Calculated properties

InSn (space group Pm-3m)
functional: vdW-DF3-opt2
atomic volume: 27.0 Å³ per atom

PtSTe (space group F-43m)
functional: hybrid DFT (HSE06)
theoretical smallest direct gap: 1.424 eV

Hg7S3Te4 (space group Imm2)
functional: DFT (r2SCAN)
formation energy per atom: -0.19 eV per atom

Ag2Al (space group I4/mmm)
functional: optB88-vdW
atomic volume: 16.8 Å³ per atom